GeSiO4 (Cmmm), (100) surface, 15.3 Å film by r2SCAN → surface formation energy 1.4 J/m²
rutile GeO$_2$, (101) surface plane, 9.6 Å thick film by rigid-ion Morse (force field) → surface formation energy 2.1 J/m²
Ru2GeSi (P4/mmm), (110) surface, 4.2 Å film by rVV10 (remark: doubtful: it includes the strain energy of another functional's geometry) → surface formation energy 1.6 J/m²
gray antimony (Sb), (0001) surface plane, 11.0 Å thick film by PET-OMAD-S (machine-learned potential) → surface formation energy 0.3 J/m²
monoclinic AlGaO$_3$ (C2/m), (110) surface plane, 11.6 Å thick film by PET-OMAD-S (machine-learned potential) → surface formation energy 2.1 J/m²
delta1-MoN, (11-20) surface plane, 10.0 Å thick film by r2SCAN (remark: doubtful: it includes the strain energy of another functional's geometry) → surface formation energy 2.0 J/m²
MgGeO$_2$ (Pnma), (001) surface plane, 5.0 Å thick film by SevenNet-0 (machine-learned potential) → surface formation energy 0.3 J/m²
ZrTiSi4 (Amm2), (010) surface, 3.6 Å film by PBEsol → surface formation energy 2.2 J/m²
ordered AlP$_{0.5}$As$_{0.25}$Sb$_{0.25}$ (R3m), (11-20) surface plane, 10.1 Å thick film by r²SCAN+D3(BJ) (remark: doubtful: it includes the strain energy of another functional's geometry) → surface formation energy 0.9 J/m²
InScO$_3$ (R-3), (0001) surface plane, 4.8 Å thick film by LDA (remark: doubtful: it includes the strain energy of another functional's geometry) → surface formation energy 1.4 J/m²
PdSn (Pnma), (001) surface, 12.6 Å film by PBEsol → surface formation energy 1.2 J/m²
vacancy-ordered double perovskite ZrCs$_2$I$_6$, (111) surface plane, 13.3 Å thick film by PET-OMat-S (machine-learned potential) → surface formation energy 0.0 J/m²
corundum V$_2$O$_3$, (0001) surface plane, 4.7 Å thick film by SevenNet-l3i5 (machine-learned potential) → surface formation energy 1.2 J/m²
ordered NiGe$_{0.5}$Si$_{0.5}$ (P2$_1$), (100) surface plane, 9.2 Å thick film by LDA (remark: doubtful: it includes the strain energy of another functional's geometry) → surface formation energy 0.9 J/m²
VN (P6$_3$/mmc), (11-20) surface plane, 6.9 Å thick film by PBE → surface formation energy 2.8 J/m²
WMoN2 (Imm2), (100) surface, 8.6 Å film by r2SCAN (remark: doubtful: it includes the strain energy of another functional's geometry) → surface formation energy 2.0 J/m²
Mo$_2$NbTi (Imm2), (010) surface plane, 8.8 Å thick film by WC (remark: doubtful: it includes the strain energy of another functional's geometry) → surface formation energy 2.6 J/m²
HfO$_2$ (P4$_2$/nmc), (100) surface plane, 14.4 Å thick film by MACE-MPA-0 (machine-learned potential) → surface formation energy 1.0 J/m²
Fe (Fm-3m), (110) surface, 7.2 Å film by CHGNet 0.3.0 (machine-learned potential) → surface formation energy 1.8 J/m² [experiment: Fe (α (bcc), Im-3m): mean surface energy = 2.2 J/m²]
ordered Ta$_{0.5}$Nb$_{0.5}$P (Imm2), (100) surface plane, 5.0 Å thick film by PBEsol → surface formation energy 3.0 J/m²
GaIn$_2$P$_2$As (Imm2), (010) surface plane, 12.3 Å thick film by vdW-DF-C09 (remark: doubtful: it includes the strain energy of another functional's geometry) → surface formation energy 0.9 J/m²
HfN (P6$_3$/mmc), (10-10) surface plane, 10.8 Å thick film by vdW-DF-C09 (remark: doubtful: it includes the strain energy of another functional's geometry) → surface formation energy 2.8 J/m²
Si3GeC2 (Cc), (010) surface, 10.1 Å film by PET-OMat-S (machine-learned potential) → surface formation energy 1.3 J/m²
ferroelectric NbLiO$_3$, (11-20) surface plane, 7.7 Å thick film by r2SCAN → surface formation energy 1.3 J/m²
Si-II, (001) surface plane, 10.6 Å thick film by PBEsol → surface formation energy 1.0 J/m² [experiment: Si (Fd-3m): surface energy = 1.24 J/m² (single crystal, solid-vapour)]
Ag$_2$BaS$_2$ (P-3m1), (11-20) surface plane, 8.8 Å thick film by SevenNet-0 (machine-learned potential) → surface formation energy 0.4 J/m²
ordered Cd$_{0.5}$Mg$_{0.5}$S$_{0.5}$Se$_{0.5}$ (R3m), (11-20) surface plane, 8.4 Å thick film by PBE → surface formation energy 0.4 J/m²
TlCu$_2$Se$_2$ (I4/mmm), (101) surface plane, 7.3 Å thick film by PET-MAD-S 1.6 (machine-learned potential) → surface formation energy 0.4 J/m²
galena (PbS), (110) surface plane, 18.8 Å thick film by LDA → surface formation energy 0.6 J/m²
ordered InAs$_{0.5}$Sb$_{0.5}$ (P3m1), (11-20) surface plane, 4.5 Å thick film by PBE → surface formation energy 0.3 J/m²
Hg2SSe (Pmc21), (110) surface, 7.4 Å film by PET-MAD-S 1.6 (machine-learned potential) → surface formation energy 0.2 J/m²
Al$_2$YInN$_4$ (P3m1), (11-20) surface plane, 5.1 Å thick film by MACE-MPA-0 (machine-learned potential) → surface formation energy 1.1 J/m²